Crystal  Space group  Theory  Result
Ir2La6NiRh  R3, #146  DFT-r2SCAN  Fermi-level DOS including spin-orbit effects 0.71 per eV per atom; cohesive energy per atom with spin-orbit coupling (SOC) 5.14 eV atom⁻¹
Au3Pt5  Cmmm, #65  DFT-r2SCAN  Fermi-level DOS including spin-orbit effects 0.86 per eV per atom